Ca₆Au₅Bi in Cmmm; r²SCAN; nearest-neighbour Ca–Au distance: 3.11 Å; nearest-neighbour Ca–Bi distance: 3.22 Å
Sc₄MgRuGa₂ in R-3m; r²SCAN; C11: 163 GPa; C12: 66.4 GPa; C13: 31.6 GPa; C33: 197 GPa; C44: 32.6 GPa; C14: -14.6 GPa
SrY₃Mg₄ in P4/mmm; r²SCAN; E_form: -0.06 eV atom⁻¹
Zr₄GaAl in P4/mcc; r²SCAN; interband part of Im ε(ω) at a photon energy of 0.5 eV: 66; interband part of Im ε(ω) at a photon energy of 0.75 eV: 38; interband part of Im ε(ω) at a photon energy of 1 eV: 30; interband part of Im ε(ω) at a photon energy of 1.25 eV: 22; interband part of Im ε(ω) at a photon energy of 1.5 eV: 17; interband part of Im ε(ω) at a photon energy of 2 eV: 17
SmPdCd in P-62m; r²SCAN; E_form: -0.73 eV atom⁻¹
Ir₅Ga in Cmmm; r²SCAN; mean net atomic charge of Ir from Bader analysis: -0.19 e; mean net atomic charge of Ga from Bader analysis: 0.94 e
C7H3N2NaO6 in P3121; r2SCAN+rVV10; C11: 51.5 GPa; C12: 19.0 GPa; C13: 13.7 GPa; C33: 31.9 GPa; C44: 12.9 GPa; C14: -5.1 GPa
Ag₇AlF₁₂ in P-1; r²SCAN; conduction-band density-of-states effective mass: 6.5 m₀; effective density of states for electrons at T = 300 K: 4.1e+20 cm^-3; CB1–CB2 separation within the CBM spin channel: 0.08 eV; effective hole mass: 20 m₀; valence-band density-of-states effective mass: 9.8 m₀; effective DOS Nv (T = 300 K): 7.7e+20 cm^-3
Na₃CeY₂O₆ in C2/m; r2SCAN+U; depth of the opposite-spin VBM below the overall VBM: 3.19 eV; fully spin-polarised energy range at the bottom of the conduction band: 0.07 eV
CeMgPt in P-62m; r²SCAN; mean net atomic charge of Ce from Bader analysis: 1.35 e; mean net atomic charge of Mg from Bader analysis: 1.39 e; mean net atomic charge of Pt from Bader analysis: -2.74 e
Y₄SbPSe₂ in P2/m; r2SCAN+rVV10 (remark: metallic, and in good metals electrons carry most of the heat); K/μ: 1.59; longitudinal sound velocity: 5.14 km/s; shear wave velocity: 3.01 km/s; Debye velocity: 3.34 km/s; Debye temp.: 340 K; minimal lattice thermal conductivity (k_min): 0.73 W m⁻¹ K⁻¹
Ca₄AsNTe in Cmcm; r2SCAN+rVV10; arsenic electric field gradient (Vzz): -4.87 ×10²¹ V/m²; ηQ(As): 0.11; size of the As NMR quadrupolar coupling CQ: 36.6 MHz; maximum arsenic nuclear quadrupole resonance (NQR) frequency: 18.4 MHz; nitrogen electric field gradient (Vzz): 1.84 ×10²¹ V/m²; ηQ(N): 0.09
C₄H₂O₄Pb in P2₁/c; r2SCAN+rVV10; C46: 1.3 GPa
K₂CeNp₂S₆ in C2/m; r2SCAN+rVV10; volume per atom: 29.0 A^3/atom
Ba2GaSbS5 in Cmc21; r2SCAN+rVV10; mean net atomic charge of Ba from Bader analysis: 1.49 e; mean net atomic charge of Ga from Bader analysis: 1.26 e; mean net atomic charge of Sb from Bader analysis: 1.29 e; mean net atomic charge of S from Bader analysis: -1.11 e
C15 HfCo₂; r²SCAN (remark: metallic, and in good metals electrons carry most of the heat); K/μ: 2.05; longitudinal sound velocity: 5.03 km/s; shear wave velocity: 2.73 km/s; Debye velocity: 3.05 km/s; Debye temp.: 380 K; minimal lattice thermal conductivity (k_min): 1.0 W m⁻¹ K⁻¹; vs measured: Debye temperature = 368 K (from elastic constants)
Rb₂LiNbS₄ in Fddd; HSE06; theoretical energy band gap: 3.13 eV
Mg₄Ru₂GeSi in P-6m2; r²SCAN; DOS at EF: 0.55 per eV per atom
Ni3V(PO4)4 in Pm; r2SCAN+U; Bader volume averaged over Ni sites: 8.7 Å^3; Bader volume averaged over V sites: 6.6 Å^3; Bader volume averaged over P sites: 2.8 Å^3; Bader volume averaged over O sites: 13.7 Å^3
(Cl₂)(AsF₆) in C2/m; HSE06; theoretical Eg (direct): 1.65 eV; theoretical electronic band gap Eg with SOC included: 1.59 eV
AgICl₅ in P-1; r2SCAN+rVV10; Bader volume averaged over Ag sites: 17.1 Å^3; Bader volume averaged over I sites: 26.2 Å^3; Bader volume averaged over Cl sites: 30.1 Å^3
CuZnP in R3m; r²SCAN; Bader volume averaged over Cu sites: 14.2 Å^3; Bader volume averaged over Zn sites: 13.2 Å^3; Bader volume averaged over P sites: 20.7 Å^3
MgIrZnSi in P-6m2; r²SCAN; real part of the dielectric function at 633 nm: 4.9; dielectric loss factor ε″ at 633 nm wavelength: 12
Rb₄PoSe in P4/mmm; HSE06; theoretical Eg (direct): 2.29 eV; theoretical electronic band gap Eg with SOC included: 1.71 eV; theoretical direct band gap with SOC: 1.71 eV